First-principles data

Gd-doped zinc-blende Ga0.75Sc0.25N (12.5% of cations replaced), σ = 0, single SQS configuration, Ga30Sc12Gd6N48
functional: DFT (r2SCAN)
remark: not checked against measurements
cell length a: 4.694 Å

the gas-phase reaction SiH3(NiPr2) → SiH2 + HNiPr2
functional: transition-state theory on PBE0-D3(BJ)
remark: not checked against measurements; the saddle lies below the separated products
log10 of the high-pressure-limit rate constant in s⁻¹ at 200 °C: -15.8
log10 of the high-pressure-limit rate constant in s⁻¹ at 300 °C: -10.7
log10 of the high-pressure-limit rate constant in s⁻¹ at 400 °C: -7.1

the aqueous oxidation of the Si-Sb bond of SiH2(OH)-SbH2 (a cluster model of antimony-doped silicon) by peracetic acid, 3 further explicit waters, etchant at 1 mol/L, multistep oxidation
functional: ωB97M-V/C-PCM//B3LYP-D4
remark: this method missed its lab check; in ωB97M-V/SMD it lies below a neighboring minimum, so is no barrier from that side
Gibbs free energy of the second transition state (H transfer) relative to the separated reactants at 25 °C: -203.8 kJ/mol

gas-phase reaction Co(MeCp)(CO)2 + H2 → CoH(CO)2 + MeCpH
functional: PBE0-D3(BJ)
modulus of the imaginary harmonic frequency of the transition structure: 970 cm⁻¹
TS H-H distance (bond cleaved): 1.140 Å
Co-C distance of the breaking bond at the TS: 2.140 Å
forming C-H bond length in the transition state: 1.708 Å
forming Co-H bond length in the transition state: 1.491 Å